cluster of 5 Ni atoms on the clean Ti termination of TiN(111), most favorable adsorption geometry found, cluster unreacted with the surface; RPBE (remark: the same calculation in r2SCAN+rVV10 missed its lab check; the slab's magnetism may be an artefact); E_f/atom, referenced to the bulk metal -0.24 eV; average binding energy per atom of the supported cluster, free-atom reference (positive = bound) 4.37 eV; binding energy relative to separate adsorbed clusters of 3 and 2 atoms (positive if bound) 0.47 eV
clean m-HfO2(-111) surface with an adsorbed Rh_5 cluster, most favorable adsorption geometry found, cluster unreacted with the surface; PBEsol (remark: the same calculation in r2SCAN+rVV10 missed its lab check); E_f/atom, referenced to the bulk metal 2.03 eV; average binding energy per atom of the supported cluster, free-atom reference (positive = bound) 4.64 eV; binding energy relative to separate adsorbed clusters of 3 and 2 atoms (positive if bound) 2.67 eV
a 2-atom Mo cluster on β-Si3N4(10-10) with 4.5 NH2 and 4.5 NH per nm², lowest form found, unreacted with the surface; PBEsol (remark: the same calculation in r2SCAN+rVV10 missed its lab check; may include a change of the surface itself); E_f/atom, referenced to the bulk metal 3.92 eV; average binding energy per atom of the supported cluster, free-atom reference (positive = bound) 3.20 eV
a 3-atom Mo cluster on Si(100)-(2×1), with one H on each dimer atom, lowest form found, including any reaction with the surface; r2SCAN+rVV10 (remark: this method missed its lab check; it reacts with the surface, and a lower structure may well be missing); E_f/atom, referenced to the bulk metal 2.23 eV; average binding energy per atom of the supported cluster, free-atom reference (positive = bound) 3.76 eV
cluster of 6 Ag atoms on adsorbate-free Ge(100) in the p(2×2) buckled-dimer reconstruction, most favorable adsorption geometry found, cluster unreacted with the surface; PBEsol (remark: the same calculation in r2SCAN+rVV10 missed its lab check); E_f/atom, referenced to the bulk metal 0.41 eV; average binding energy per atom of the supported cluster, free-atom reference (positive = bound) 2.68 eV; binding energy relative to separate adsorbed clusters of 4 and 2 atoms (positive if bound) 0.59 eV; binding energy relative to separate adsorbed clusters of 3 and 3 atoms (positive if bound) 1.01 eV
Mo_2/SiO2(101) (α-cristobalite, 2.4 OSiMe3 nm⁻², 2.4 OH nm⁻²), most favorable adsorption geometry found, cluster unreacted with the surface; r2SCAN+rVV10 (remark: this method missed its lab check; may include a change of the surface itself; an atom lies within the surface; rests on an intact structure that is metastable against reacting with the surface); E_f/atom, referenced to the bulk metal 4.23 eV; average binding energy per atom of the supported cluster, free-atom reference (positive = bound) 1.76 eV
Cu4 cluster adsorbed on clean alpha-MoO3(010), most favorable adsorption geometry found, cluster unreacted with the surface; r2SCAN+rVV10 (remark: this method missed its lab check; may include a change of the surface itself); E_f/atom, referenced to the bulk metal 0.99 eV; average binding energy per atom of the supported cluster, free-atom reference (positive = bound) 3.15 eV; binding energy relative to separate adsorbed clusters of 2 and 2 atoms (positive if bound) -0.02 eV
a 2-atom Co cluster on bare GaN(10-10), lowest form found, unreacted with the surface; r2SCAN+rVV10 (remark: this method missed its lab check; the reference is hcp Co, though this method puts fcc lower); E_f/atom, referenced to the bulk metal 1.65 eV
Ru_n cluster (n = 4) on a clean wurtzite ZnO(10-10) slab, most favorable adsorption geometry found, cluster unreacted with the surface; PBEsol (remark: the same calculation in r2SCAN+rVV10 missed its lab check; its magnetic state differs between methods); E_f/atom, referenced to the bulk metal 2.89 eV; average binding energy per atom of the supported cluster, free-atom reference (positive = bound) 4.87 eV
Mo cluster of 2 atoms on the hydroxylated α-Al2O3(0001) surface, with 15.3 bridging OH per nm², most favorable adsorption geometry found, cluster unreacted with the surface; PBEsol (remark: the same calculation in r2SCAN+rVV10 missed its lab check); E_f/atom, referenced to the bulk metal 4.20 eV; average binding energy per atom of the supported cluster, free-atom reference (positive = bound) 2.92 eV
3-atom palladium cluster on the (110) surface of molybdenum, most favorable adsorption geometry found, cluster unreacted with the surface; RPBE (remark: the same calculation in r2SCAN+rVV10 missed its lab check; this method wrongly makes the bulk metal magnetic); E_f/atom, referenced to the bulk metal -0.71 eV
a 6-atom Ni cluster on a free monolayer of MoS2, with one top S in 16 missing, lowest form found, unreacted with the surface; rev-vdW-DF2 (remark: the same calculation in r2SCAN+rVV10 missed its lab check); E_f/atom, referenced to the bulk metal 1.06 eV
Cu3/Si0.5Ge0.5(100)-(2×1):H (one H per surface dimer atom), most favorable adsorption geometry found, cluster unreacted with the surface; PBEsol (remark: the same calculation in r2SCAN+rVV10 missed its lab check; rests on an intact structure that is metastable against reacting with the surface; the flat form isn't level); E_f/atom, referenced to the bulk metal 1.27 eV; average binding energy per atom of the supported cluster, free-atom reference (positive = bound) 2.81 eV
Rh_4 cluster on Ru(0001) with a 1/4 ML (2×2) O overlayer in hcp hollow sites, most favorable adsorption geometry found, cluster unreacted with the surface; r2SCAN+rVV10 (remark: this method missed its lab check; a larger cell may hold a lower, longer shape; rests on an intact structure that is metastable against reacting with the surface; the slab's magnetism may be an artefact); E_f/atom, referenced to the bulk metal 1.17 eV; average binding energy per atom of the supported cluster, free-atom reference (positive = bound) 4.62 eV; binding energy relative to separate adsorbed clusters of 2 and 2 atoms (positive if bound) 1.03 eV
3-atom Co cluster on bare β-Mo2N(001), most favorable adsorption geometry found, cluster unreacted with the surface; r2SCAN+rVV10 (remark: this method missed its lab check; rests on an intact structure that is metastable against reacting with the surface; the slab's magnetism may be an artefact; its magnetic state differs between methods; the reference is hcp Co, though this method puts fcc lower); E_f/atom, referenced to the bulk metal 0.90 eV
a 4-atom Ta cluster on monolayer WSe2, lowest form found, unreacted with the surface; rev-vdW-DF2 (remark: the same calculation in r2SCAN+rVV10 missed its lab check); E_f/atom, referenced to the bulk metal 3.26 eV; average binding energy per atom of the supported cluster, free-atom reference (positive = bound) 5.00 eV
Mo_5 cluster on monolayer MoTe2, most favorable adsorption geometry found, cluster unreacted with the surface; r2SCAN+rVV10 (remark: this method missed its lab check); E_f/atom, referenced to the bulk metal 2.96 eV; average binding energy per atom of the supported cluster, free-atom reference (positive = bound) 3.03 eV
cluster of 4 Au atoms on a single layer of 1T-HfS2, most favorable adsorption geometry found, cluster unreacted with the surface; PBEsol (remark: the same calculation in r2SCAN+rVV10 missed its lab check); E_f/atom, referenced to the bulk metal 1.36 eV; average binding energy per atom of the supported cluster, free-atom reference (positive = bound) 2.38 eV; binding energy relative to separate adsorbed clusters of 2 and 2 atoms (positive if bound) 1.29 eV
iridium cluster (n = 4) on a bare RuO2(110) substrate, most favorable adsorption geometry found, cluster unreacted with the surface; PBEsol (remark: the same calculation in r2SCAN+rVV10 missed its lab check; the slab's magnetism may be an artefact); E_f/atom, referenced to the bulk metal 2.02 eV; average binding energy per atom of the supported cluster, free-atom reference (positive = bound) 6.36 eV
5-atom palladium cluster on the (110) surface of tantalum, most favorable adsorption geometry found, cluster unreacted with the surface; r2SCAN+rVV10 (remark: this method missed its lab check; this method wrongly makes the bulk metal magnetic); E_f/atom, referenced to the bulk metal -1.08 eV
Pd_6 on clean tetragonal W2N(001) (β-Mo2N structure), most favorable adsorption geometry found, cluster unreacted with the surface; r2SCAN+rVV10 (remark: this method missed its lab check; the slab's magnetism may be an artefact; this method wrongly makes the bulk metal magnetic; the surface is metastable, as it has a lower form; the flat form isn't level); E_f/atom, referenced to the bulk metal -0.23 eV